4H-SiC, vanadium dopant on a Si site complexed with a Mg dopant on a Si site, most stable geometry for each charge state / r2SCAN (remark: not checked against measurements) / lowest principal value of the elastic dipole (positive if it expands the crystal) (charge 0): 9.3 eV / middle principal value of the elastic dipole (positive if it expands the crystal) (charge 0): 12.8 eV / highest principal value of the elastic dipole (positive if it expands the crystal) (charge 0): 18.4 eV
theta-Al2O3 (C2/m), Mg on Al's site next to Si on Al's site, in its lowest form at each charge / HSEsol (remark: not checked against measurements) / lowest principal value of the elastic dipole (positive if it expands the crystal) (charge 0): 0.4 eV / middle principal value of the elastic dipole (positive if it expands the crystal) (charge 0): 4.5 eV / highest principal value of the elastic dipole (positive if it expands the crystal) (charge 0): 5.4 eV
MgO (Fm-3m), Ga on Mg's site next to a vacancy of Mg, in its lowest form at each charge / HSEsol (remark: not checked against measurements) / lowest principal value of the elastic dipole (positive if it expands the crystal) (charge -1, Fermi level at the valence band top): -0.8 eV / middle principal value of the elastic dipole (positive if it expands the crystal) (charge -1, Fermi level at the valence band top): 0.8 eV / highest principal value of the elastic dipole (positive if it expands the crystal) (charge -1, Fermi level at the valence band top): 1.1 eV
alpha-quartz SiO$_2$, $\mathrm{O_{i}}$-$\mathrm{Zr_{Si}}$ pair, most stable geometry for each charge state / DD-r²SCAN (remark: depends on the cell's size; not checked against measurements) / lowest principal value of the elastic dipole (positive if it expands the crystal) (charge -2, Fermi level at the valence band top): 0.1 eV / middle principal value of the elastic dipole (positive if it expands the crystal) (charge -2, Fermi level at the valence band top): 8.5 eV / highest principal value of the elastic dipole (positive if it expands the crystal) (charge -2, Fermi level at the valence band top): 18.6 eV
hexagonal La2O3 (P-3m1), N on O's site next to Zr on La's site, in its lowest form at each charge / HSE06 (remark: the supercell may bias an open shell's anisotropy; not checked against measurements) / lowest principal value of the elastic dipole (positive if it expands the crystal) (charge +3, Fermi level at the valence band top): 1.7 eV / middle principal value of the elastic dipole (positive if it expands the crystal) (charge +3, Fermi level at the valence band top): 3.6 eV / highest principal value of the elastic dipole (positive if it expands the crystal) (charge +3, Fermi level at the valence band top): 4.7 eV
wurtzite ZnO, $\mathrm{S_{O}}$-$\mathrm{Na_{Zn}}$ pair, most stable geometry for each charge state / r2SCAN (remark: the pair may not be bound; not checked against measurements) / lowest principal value of the elastic dipole (positive if it expands the crystal) (charge -1, Fermi level at the valence band top): 12.0 eV / middle principal value of the elastic dipole (positive if it expands the crystal) (charge -1, Fermi level at the valence band top): 14.3 eV / highest principal value of the elastic dipole (positive if it expands the crystal) (charge -1, Fermi level at the valence band top): 14.3 eV
cubic Sc$_2$O$_3$, $\mathrm{F_{O}}$-$\mathrm{F_{O}}$ pair, most stable geometry for each charge state / r2SCAN (remark: the pair may not be bound; not checked against measurements) / lowest principal value of the elastic dipole (positive if it expands the crystal) (charge +2, Fermi level at the valence band top): 1.9 eV / middle principal value of the elastic dipole (positive if it expands the crystal) (charge +2, Fermi level at the valence band top): 4.1 eV / highest principal value of the elastic dipole (positive if it expands the crystal) (charge +2, Fermi level at the valence band top): 4.5 eV
wurtzite BeO (P63mc), interstitial N, in the lowest form on its migration path / r2SCAN (remark: not checked against measurements) / lowest principal value of the elastic dipole (positive if it expands the crystal) (charge -3, Fermi level at the valence band top): 23.8 eV / middle principal value of the elastic dipole (positive if it expands the crystal) (charge -3, Fermi level at the valence band top): 34.4 eV / highest principal value of the elastic dipole (positive if it expands the crystal) (charge -3, Fermi level at the valence band top): 42.7 eV